Simulation summary

Formula, Space group, Case, Method, Remark, Binding energy Eb of the defect pair (negative for attraction) [eV]
Ba4Te2PS7, P1, close dopant pair, r²SCAN, doubtful: the reference from which the result counts may be unsound, -3.906
Mg3Al2Pb10S15, Cm, far pair, rev-vdW-DF2, doubtful: it includes the strain energy of another functional's geometry, -0.050
TaTi9Rh6, Cmmm, close dopant pair, PBEsol, doubtful, -0.024
Cu10Sn5Te13I2, Cm, pair in the middle configuration, r²SCAN, -, -0.644
Cu4Hg2Sn2Te7I, P1, pair in the middle configuration, LDA, doubtful: it includes the strain energy of another functional's geometry, -0.002
SnPt11Al4, P4/mmm, pair in the middle configuration, LDA, doubtful: it includes the strain energy of another functional's geometry, 0.620
Nb10LiGa7, P1, pair in the middle configuration, MACE-MPA-0 (machine-learned potential), "doubtful: the cells may differ in a second way, such as a distortion that only some of them made, so their differences needn't come from the stated change", 0.065
Zr2ZnPd8Ag, I4mm, well-separated dopants, HSE06, doubtful: it includes the strain energy of another functional's geometry, -0.985